Compound & Space group & Case & Functional & Remark & Fermi contact term for ⁶⁹Ga [MHz] & ⁶⁹Ga anisotropic hyperfine parameter b (A∥ = a + 2b) [MHz] \\
\hline
β-gallia & C2/m, monoclinic & mercury-on-gallium substitution, charge +1, spin 1, on the Ga site with 6 O at a mean 2.00 Å, about Cs symmetry, nucleus: Ga with 4 O at 1.82 to 1.86 Å, 3.39 Å from the atom with the most spin, mean of 2 alike & DD-PBE0 on HSE06 geometries & the isotropic part lacks core polarization & -19.4 & 0.95 \\